Ir4SbAs3Te4 (P1, triclinic) / r2SCAN0 (remark: doubtful: it includes the strain energy of another functional's geometry) / ΔE_mix vs. Pca21 IrAsTe and Pca21 IrSbTe 21.74 meV atom⁻¹